Calculated properties

At the r²SCAN level, the Al-Ti complex formed by replacing two Ru atoms with one Al and one Ti in hexagonal ruthenium [P63/mmc] (96-site supercell, pair separation 2.77 Å, lattice-site separation 2.65 Å, 4 common host neighbors) shows a minimum Ti-Ru distance of 2.62 angstrom and a displacement of Ti from the ideal lattice site of 0.06 angstrom.